Computed values

crystal  symmetry  case  theory  remark  result  experiment
GaInAu2Y4  R-3m  -  DFT-r2SCAN  -  formation enthalpy -0.78 eV/atom  -
SnHf2Mg2O8  C2/m  -  mBJ  -  hole eff. mass (directional harmonic avg.) 3.256 m₀  -
PtPdGe  P63mc  +2.4% isotropic strain within the (0001) plane  DFT-r2SCAN  -  computed band gap 0.00 eV  -
A15 AlMo3  -  -  DFT-PBEsol  doubtful: the average over energy may be far from the value at the Fermi level itself, and can even change the other way  density of states N(E) averaged over approximately E_F ± 0.2 eV 0.435 states/eV per atom  -
half-Heusler NiTiGe  F-43m  +1.6% strain applied along the [111] axis  SCAN  -  cell volume per atom 14.7 Å^3/atom  -
Al2Au2Cd2Sr  R-3m  -  DFT-HSE06  -  computed band gap 0.00 eV  -
Ta2SiC  P63/mmc  -  LAK  doubtful: it includes the strain energy of another functional's geometry  formation enthalpy -0.51 eV/atom  -
RhSi2  Fm-3m  in the RhGe2 lattice  rSCAN  -  computed band gap 0.00 eV  -
ZrSrSe3  Pnma  -  DFT (LDA)  doubtful: it includes the strain energy of another functional's geometry  formation enthalpy -1.64 eV/atom  -
Ga6Co5  Immm  uniaxial ε_[100] = +2%, ε_⊥ = 0  DFT-r2SCAN  -  average nearest-neighbor distance 2.438 Å; minimum first-shell coordination distance d_min of Ga 2.423 Å; largest Ga–ligand distance in the first coordination shell 2.964 Å  -
Sn2Ni3Cu3  Pm  -1.2% isotropic strain within the (010) plane  DFT-r2SCAN  -  cell volume per atom 13.0 Å^3/atom  -
Zn3FeZr2  P63/mmc  -  DFT-PBEsol  -  computed band gap 0.00 eV  -
Bi5Ir2O12  C2/m  -  DFT-PBEsol  -  formation enthalpy -1.15 eV/atom  -
Rh3Mn2As  P-3m1  -  PET-OMat-S (machine-learned potential)  without LO-TO splitting  highest optical phonon frequency at Γ 239 1/cm  -
InGa2PAs2  P3m1  -3% isotropic strain within the (0001) plane  GFN1-xTB (tight binding)  -  cell volume per atom 23.2 Å^3/atom  -
Cs2InBiI6  R-3  -  MACE-MPA-0 (machine-learned potential)  -  G_H 5.02 GPa; Young's modulus E in the Hill approximation 13.13 GPa; Hill-averaged Poisson ratio 0.308; longitudinal sound speed in the polycrystalline material 2.050 km s⁻¹; S-wave velocity of the polycrystalline material 1.079 km s⁻¹; Θ_D (elastic) 96.18 K  -
GaCo4Y4  C2/m  -  HSE03  doubtful: it relaxed to a cell whose proportions differ from the given one's by over 8%  density of states N(E) averaged over approximately E_F ± 0.2 eV 0.460 states/eV per atom  -
Bi2FeAlO6  P4/mmm  -  OFR2  -  total magnetic moment per atom 0.10 μB/atom  -
Ga2Ni12MoTa  I4/mmm  -  DFT-r2SCAN  -  cell volume per atom 11.4 Å^3/atom  -
AuNi4Ti  F-43m  P = 10 GPa  optB88-vdW  -  cell volume per atom 12.0 Å^3/atom  -
NiMnSe2O8  P-3m1  -  DFT-PBEsol  not the ground state; doubtful  electron effective mass 2.93 m₀  -
trigonal Se  P3121  +4.5% shear strain between [11-20] and [0001]  rev-vdW-DF2  doubtful: it relaxed to a cell whose proportions differ from the given one's by over 8%  strong-absorption onset (α = 10 μm⁻¹) 1.070 eV; reflectivity at 589 nm 56.63 %; optical constant n at 589 nm 5.881; extinction coefficient at 589 nm 2.627; optical constant n at 193 nm 1.366; extinction coefficient at 193 nm 1.268  unstrained Se (P3121): refractive index 2.79 (single crystal, at 1060 nm, in the basal plane, 293 K)
Ta2O5  Cmmm  +5.4% shear deformation between [001] and [100]  DSH  -  computed band gap 4.64 eV  unstrained Ta2O5 (phase not stated): band gap 4.0 eV
Pt2ZnPb2  P-3m1  on the lattice of Pt2ZnGa2  PET-OMat-S (machine-learned potential)  -  elastic modulus C44 55.47 GPa; Hill-averaged Poisson ratio 0.447  -